Calculated properties

## c-Si, selenium–tin defect pair (Se_Si–Sn_Si), ground-state configuration in each charge state
r²SCAN results
(+/2+) defect level above the top of the valence band: 0.27 eV
pressure derivative of the (+2/+1) level position above the valence-band maximum: -4 meV/GPa
pressure coefficient of EC − ε(+2/+1): -14 meV/GPa

## α-cristobalite SiO2(101) with 4.9 single silanols per nm², reaction O-Mg(C5H5)* + O3 → O-Mg(C5H5O3)* (oxidant's insertion; following O-H* + MgCp2 → O-Mg(C5H5)* + CpH; the grafted Mg is bonded to one O and one OH of the surface), 1.63 nm² cell
rev-vdW-DF2//r2SCAN+rVV10 results
remark: not checked against measurements; a barrierless path may exist; a higher saddle may lie on the way; a spin crossing wasn't calculated; its electronic state is in doubt; one determinant describes ozone poorly; other bonds change too; the saddle covers only part of the step; the saddle may be that of another motion
E_rev‡, largest minimum-to-saddle rise: 0.89 eV
overall energy barrier (largest rise from any state to a later one): 0.00 eV

## metathesis reaction PtHF₅ + SiH₄ → PtH₂F₄ + SiH₃F in the gas phase
CCSD(T)//ωB97X-D3(BJ) results
remark: not checked against measurements; a large T1 diagnostic; a species has a lower, rearranged form; strong spin-orbit coupling is left out
heat of reaction ΔH at 298 K: -634.4 kJ/mol

## pristine Mo(110), surface Mo atom (bonded to 10 Mo, and to Ni of the adsorbate; level with the adsorbate-free surface's top heavy atom) beside intact adsorbed NiCp2, at a coverage of 0.89/nm²
r2SCAN on r2SCAN+rVV10 geometries results
remark: partly dissociated, with a bond stretched by over 18%; at best metastable, as a reacted form is lower
Mo Bader charge (ground state): 0.04 e
Bader charge on Mo in the core-hole state, including the charge of the hole: -0.41 e

## bare GaN(10-10), surface Ga atom (bonded to 3 N, and to O of the adsorbate; level with the adsorbate-free surface's top heavy atom) beside intact adsorbed iPrOH, coverage 1.01 per nm²
r2SCAN on r2SCAN+rVV10 geometries results
remark: at best metastable, as a reacted form is lower
Ga Bader charge (ground state): 1.65 e
Bader charge on Ga in the core-hole state, including the charge of the hole: 1.98 e

## vacant N site near the interface of Si₃N₄ on both polar faces of GaN, 6.0 Å deep in GaN from interface 2, the N-polar (0001̄) face of GaN in contact with Si₃N₄, 4-fold Ga coordinated
HSE06 results
remark: one site in one model; this method missed its lab check
Fermi-contact term A_iso for Ga-69, atom of highest spin density, q = +2: 103.6 MHz

## SnO in P4/nmm, litharge structure, in tension along [001], other stresses relaxed
r2SCAN+rVV10 results
gap between the layers (at 13.1% tensile strain): 3.061 Å
gap between the layers (at 13.8% tensile strain): 3.088 Å
gap between the layers (at 15% tensile strain): 3.146 Å
gap between the layers (at 17.5% tensile strain): 3.261 Å
gap between the layers (at 20% tensile strain): 3.377 Å

## bare β-Ga2O3(010), ordered monolayer of the thiol C4H10S (R-SH → RS* + H*, R = butyl, H* on a surface anion), 1.46 molecules per nm², 1 per cell
BEEF-vdW on rev-vdW-DF2 geometries results
remark: not checked against measurements; the uncoated surface has a lower, rebuilt form
average reaction energy per adsorbate (uncoated surface and gas as reference, negative = favourable): -2.62 eV